DFT results

* gaseous ZrH4, name: zirconium tetrahydride: ωB97M-V//ωB97X-D3(BJ) H 1s character of the orbital vacated on vertical ionization 63 %, Zr 4d character of the orbital vacated on vertical ionization 32 %, RMS radius of the orbital vacated by vertical ionization 1.8 angstrom